Calculated properties

NiGeSb [Pbca, No. 61] / r2SCAN+rVV10 / shear modulus G: 69 GPa / E-modulus: 172 GPa
Ge7Si25 [P1, No. 1] / r²SCAN / shear modulus G: 66 GPa / E-modulus: 160 GPa
ZnAlPS [P3m1] / r²SCAN / net magnetization: 0.00 μB per atom
kyawthuite (bismuth antimonate) / an optimally tuned hybrid with spin-orbit coupling / computed electronic band gap: 4.57 eV
Mo2Se3S [P3m1] / r2SCAN+rVV10 / shear modulus G: 36 GPa / E-modulus: 88 GPa
double perovskite MgLa2GeO6 / r²SCAN / ρ_calc: 6.66 g/cm3 / formation energy with respect to competing phases: -22 meV atom⁻¹ / E_coh: 6.17 eV per atom
AlBa2LiGe2 [Ibam, No. 72] / r2SCAN+rVV10 (remark: without scattering by electrons; metallic, and in good metals electrons carry most of the heat; the lattice part leaves out scattering by electrons, so may be too high) / phononic thermal conductivity κ_ph parallel to the crystallographic a axis at 300 K from the BTE at the r2SCAN level: 2.83 W/(m·K) / lattice thermal conductivity along the b axis at 300 K (BTE, r2SCAN): 1.68 W/(m·K) / c-axis lattice thermal conductivity at 300 K from the Boltzmann transport equation with r2SCAN: 3.12 W/(m·K) / direction-averaged phonon thermal conductivity of the isotopically pure crystal at 300 K from the Boltzmann transport equation with r2SCAN: 2.58 W/(m·K) / maximum directional lattice thermal conductivity at 300 K from the Boltzmann transport equation with r2SCAN: 3.12 W/(m·K)
ZnBeO2 [I-42d] / r²SCAN / phononic thermal conductivity κ_ph parallel to the crystallographic a axis at 300 K from the BTE at the r2SCAN level: 28.08 W/(m·K) / lattice thermal conductivity along the b axis at 300 K (BTE, r2SCAN): 28.08 W/(m·K) / c-axis lattice thermal conductivity at 300 K from the Boltzmann transport equation with r2SCAN: 23.42 W/(m·K) / thermal-conductivity-weighted median phonon mean free path at 300 K from r2SCAN BTE calculations: 154.5 nm / direction-averaged phonon thermal conductivity of the isotopically pure crystal at 300 K from the Boltzmann transport equation with r2SCAN: 28.07 W/(m·K) / fractional four-phonon contribution to the inverse lifetime of heat-carrying phonons at 300 K from Boltzmann transport theory at the r2SCAN level: 4.6 %
MnLiCs2O4 [Cmc2_1, No. 36] / r2SCAN+U / shear modulus G: 13 GPa / E-modulus: 34 GPa
Sn3CoFe2 [Cmmm, No. 65] / r²SCAN / ρ_calc: 7.99 g/cm3 / formation energy with respect to competing phases: 167 meV atom⁻¹ / E_coh: 3.89 eV per atom / total density of states (TDOS) at E_F: 0.56 per eV per atom
Ni3(AsO4)2 [Cmce] / r2SCAN+U / mean free path at which the normalized cumulative κ_ph reaches 0.5 at 300 K in r²SCAN+U BTE calculations: 80.4 nm / Γ_4ph/Γ_total of heat-carrying phonons at 300 K (r2SCAN+U, BTE): 2.7 % / relative increase in r²SCAN+U κ_ph at T = 300 K with isotope scattering switched off: 1.0 %
In4Pd2Li [P4/mmm, No. 123] / r²SCAN / bulk modulus: 87 GPa